{"formula": "orthorhombic GeSc2Se", "sg": "Pmmm", "xc": "DFT-r2SCAN", "electronic density of states near the Fermi level (within about 0.4 eV) [states/eV per atom]": 0.241, "energy relative to the Pmmn ordering [meV/atom]": 7.794}
{"formula": "trigonal PtS10Sn2V2", "sg": "P-3m1", "xc": "GAM", "remark": "doubtful: the average over energy may be far from the value at the Fermi level itself, and can even change the other way", "electronic density of states near the Fermi level (within about 0.4 eV) [states/eV per atom]": 0.387}
{"formula": "Mn2AlGaGe2", "sg": "Imma", "case": "spins alternating (110) planes", "xc": "DFT-HSE06", "electronic density of states near the Fermi level (within about 0.4 eV) [states/eV per atom]": 0.311, "max. atomic spin moment ms [μB]": 3.572}
{"formula": "tetragonal Al6IrNi4Pt", "sg": "I4mm", "xc": "optB88-vdW", "electronic density of states near the Fermi level (within about 0.4 eV) [states/eV per atom]": 0.435}
{"formula": "rhombohedral O8Pd4Zn", "sg": "R-3m", "xc": "DFT-r2SCAN", "electronic density of states near the Fermi level (within about 0.4 eV) [states/eV per atom]": 0.568}
{"formula": "Pt4Ni3", "sg": "R3", "case": "spins alternating (0001) planes", "xc": "DFT-HSE06", "electronic density of states near the Fermi level (within about 0.4 eV) [states/eV per atom]": 0.483, "max. atomic spin moment ms [μB]": 1.411, "energy with respect to the ferromagnetically initialized state [meV per Ni atom]": 89.14}
{"formula": "triclinic C12H8N2Te4", "sg": "P-1", "case": "external pressure of 1 GPa", "xc": "MS1", "electronic density of states near the Fermi level (within about 0.4 eV) [states/eV per atom]": 0.079}
{"formula": "tetragonal MgNi2Zr", "sg": "P42/mmc", "xc": "vdW-DF2", "electronic density of states near the Fermi level (within about 0.4 eV) [states/eV per atom]": 0.754}